DFT-LDA run on MnCoS2 (P-4m2), atomically thin sheet, 2-layer slab finished: density of states within about 0.2 eV of the Fermi level = 0.669 states/eV per atom
DD-r²SCANH run on Hf2TiSiO8 (I-4m2), Sb-for-Ti substitution, 1-in-4 replacement finished: calculated widest gap near the Fermi level = 3.305 eV, calculated gap between filled and empty levels = 2.534 eV, net spin moment of the cell = 1 μB, largest spin moment on one atom = 0.147 μB
hybrid DFT (HSE06) run on UAl3 (Pm-3m) (remark: not the ground state) finished: density of states within about 0.4 eV of the Fermi level = 0.395 states/eV per atom, spin polarisation near the Fermi level = 14.19 %, largest spin moment on one atom = 2.437 μB
DFT-LDA run on stannite Cu2ZnGeSe4 (I-42m), Al-for-Zn substitution, 1-in-4 replacement finished: calculated gap between filled and empty levels = 0.000 eV
DFT (PBEsol) run on InP, Co-for-In substitution, 1-in-16 replacement (remark: doubtful) finished: net spin moment of the cell = 2 μB
DFT (r2SCAN) run on Ag5Al4 (I4/mmm), neutral C interstitial, 27-atom simulation cell, Al-rich chemical potentials finished: formation energy = 1.81 eV
PET-MAD-S 1.6 (machine-learned potential) run on alpha-ThSi2-type CaSi2, Hf-for-Ca substitution, 1-in-10 replacement finished: substitution energy = 1.39 eV
SOGGA11 run on Ca3As2P (P-62m), La-for-Ca substitution (site 2 of 2), 1-in-18 replacement (remark: doubtful: it includes the strain energy of another functional's geometry) finished: substitution energy = -0.88 eV